Calculated properties

Task: estimate the r2SCAN+rVV10 result for Sc2IrIn in Fm-3m.
Answer: ρ 8.74 g/cm³, formation energy with respect to competing phases 114 meV atom⁻¹, energy of cohesion 5.39 eV atom⁻¹ and total density of states (TDOS) at E_F 0.48 per eV per atom

Task: estimate the r²SCAN result for AlGaRb₂Sn₄ in P2₁.
Answer: ρ 5.03 g/cm³, formation energy with respect to competing phases 69 meV atom⁻¹ and energy of cohesion 2.79 eV atom⁻¹

Task: estimate the r²SCAN result for GaIn₅Pb₄ in P4/m.
Answer: ρ 8.82 g/cm³, energy of cohesion 2.56 eV atom⁻¹ and total density of states (TDOS) at E_F 0.49 per eV per atom

Q: What does r2SCAN+U give for CaCo₃O₁₃P₃ in P2₁/m?
A: The ρ is 3.69 g/cm³ and the formation energy with respect to competing phases is 36 meV atom⁻¹.

Task: estimate the r²SCAN result for ErHg2In in Fm-3m.
Answer: ρ 12.23 g/cm³ and total density of states (TDOS) at E_F 0.217 per eV per atom

Q: What does r2SCAN+U give for Mg₂O₁₅Ti₅Zn₃ in Cc?
A: The ρ is 4.69 g/cm³ and the formation energy with respect to competing phases is 31 meV atom⁻¹.

Q: What does PBEsol give for Nb₄O₅V in P4/mmm?
A: The ρ is 7.07 g/cm³, the formation energy with respect to competing phases is 25 meV atom⁻¹ and the total density of states (TDOS) at E_F is 0.47 per eV per atom.

In the lab, Cu3S4V (P-43m) shows a density of 4 g/cm³ (sulvanite, specific gravity).
Task: estimate the r2SCAN+rVV10 result for sulvanite (Cu₃S₄V).
Answer: ρ 4.04 g/cm³, formation energy with respect to competing phases -98 meV atom⁻¹ and energy of cohesion 4.40 eV atom⁻¹

Task: estimate the r2SCAN+rVV10 result for As₄Ge₂MgZn in C2.
Answer: ρ 4.76 g/cm³, formation energy with respect to competing phases 12 meV atom⁻¹ and energy of cohesion 3.26 eV atom⁻¹

Task: estimate the r²SCAN result for La2RhIrO6 in C2/m.
Answer: ρ 8.93 g/cm³, formation energy with respect to competing phases 82 meV atom⁻¹ and energy of cohesion 6.01 eV atom⁻¹

Task: estimate the r²SCAN result for TaMo2 in P4/mmm.
Answer: ρ 12.66 g/cm³, formation energy with respect to competing phases 19 meV atom⁻¹, energy of cohesion 6.57 eV atom⁻¹ and total density of states (TDOS) at E_F 0.44 per eV per atom

Task: estimate the r²SCAN result for Al₄C₇Hf₄Li in P3̄m1.
Answer: ρ 8.00 g/cm³, formation energy with respect to competing phases 35 meV atom⁻¹, energy of cohesion 6.55 eV atom⁻¹ and total density of states (TDOS) at E_F 0.05 per eV per atom

Q: What does r²SCAN give for Cu4AgBe3 in P4/mmm?
A: The ρ is 7.50 g/cm³, the formation energy with respect to competing phases is 42 meV atom⁻¹, the energy of cohesion is 3.77 eV atom⁻¹ and the total density of states (TDOS) at E_F is 0.25 per eV per atom.

Q: What does PBEsol give for AlInRh₄Sc₂ in P4/mmm?
A: The ρ is 8.73 g/cm³, the formation energy with respect to competing phases is 6 meV atom⁻¹ and the total density of states (TDOS) at E_F is 0.16 per eV per atom.

Task: estimate the r²SCAN result for CoCu₈O₂₄Ta₆Zn in R3.
Answer: ρ 8.04 g/cm³, formation energy with respect to competing phases 93 meV atom⁻¹ and energy of cohesion 5.79 eV atom⁻¹

Task: estimate the r2SCAN+rVV10 result for Rb9In4As7 in Cmce.
Answer: ρ 4.23 g/cm³, formation energy with respect to competing phases 23 meV atom⁻¹ and energy of cohesion 2.54 eV atom⁻¹

In experiments on LiInS2 (orthorhombic, Pna21), the density is 3.54 g/cm³.
Task: estimate the r²SCAN result for lithium indium sulfide (LiInS₂) in R3̄m.
Answer: ρ 4.10 g/cm³, formation energy with respect to competing phases 39 meV atom⁻¹ and energy of cohesion 3.57 eV atom⁻¹

Task: estimate the r²SCAN result for AuPd in I4₁/amd.
Answer: ρ 15.57 g/cm³, formation energy with respect to competing phases -11 meV atom⁻¹, energy of cohesion 3.87 eV atom⁻¹ and total density of states (TDOS) at E_F 0.34 per eV per atom

Task: estimate the r2SCAN+rVV10 result for chalcopyrite zinc germanium dinitride.
Answer: ρ 6.13 g/cm³, formation energy with respect to competing phases 5 meV atom⁻¹ and energy of cohesion 4.22 eV atom⁻¹

Q: What does r²SCAN give for NO₂Ti₂ in C2/c?
A: The ρ is 4.41 g/cm³, the formation energy with respect to competing phases is 145 meV atom⁻¹, the energy of cohesion is 6.60 eV atom⁻¹ and the total density of states (TDOS) at E_F is 0.50 per eV per atom.

Q: What does r²SCAN give for SrBeI4 in Pnma?
A: The ρ is 4.03 g/cm³, the formation energy with respect to competing phases is 45 meV atom⁻¹ and the energy of cohesion is 3.03 eV atom⁻¹.

Q: What does r²SCAN give for O₆Os₂Sr in P3̄1m?
A: The ρ is 7.43 g/cm³, the formation energy with respect to competing phases is 20 meV atom⁻¹ and the energy of cohesion is 5.57 eV atom⁻¹.

Task: estimate the PBEsol result for dysprosium monoarsenide (DyAs) in Fm3̄m.
Answer: ρ 8.37 g/cm³ and total density of states (TDOS) at E_F 0.12 per eV per atom

Q: What does r2SCAN+U give for F₆FeNi₂ in P2₁/c?
A: The ρ is 4.62 g/cm³ and the formation energy with respect to competing phases is 1 meV atom⁻¹.

Q: What does r²SCAN give for Mg₃N₃OW in Pm3̄m?
A: The ρ is 6.88 g/cm³, the formation energy with respect to competing phases is 159 meV atom⁻¹, the energy of cohesion is 5.18 eV atom⁻¹ and the total density of states (TDOS) at E_F is 0.13 per eV per atom.

Task: estimate the PBEsol result for Y9HgTaMo5O32 in P2.
Answer: ρ 6.05 g/cm³ and formation energy with respect to competing phases 25 meV atom⁻¹

Task: estimate the HSE06 result for GeMn₅O₁₂ in Cmmm.
Answer: ρ 5.45 g/cm³ and formation energy with respect to competing phases 2 meV atom⁻¹

Task: estimate the r²SCAN result for BeMoTe in Cmcm.
Answer: ρ 7.26 g/cm³, formation energy with respect to competing phases 224 meV atom⁻¹, energy of cohesion 4.01 eV atom⁻¹ and total density of states (TDOS) at E_F 0.41 per eV per atom

Task: estimate the r2SCAN+U result for CuNa₂O₄Ti in C2/m.
Answer: ρ 4.32 g/cm³

Q: What does r²SCAN give for Al₄As₂Cu in R3̄m?
A: The ρ is 3.81 g/cm³, the energy of cohesion is 3.73 eV atom⁻¹ and the total density of states (TDOS) at E_F is 0.21 per eV per atom.

Q: What does r²SCAN give for GaGeNO₂ in C2/m?
A: The ρ is 6.03 g/cm³ and the energy of cohesion is 4.73 eV atom⁻¹.

Q: What does r2SCAN+rVV10 give for As₂Br₂Cd₃Hg in Pmma?
A: The ρ is 5.91 g/cm³, the formation energy with respect to competing phases is 26 meV atom⁻¹ and the energy of cohesion is 2.18 eV atom⁻¹.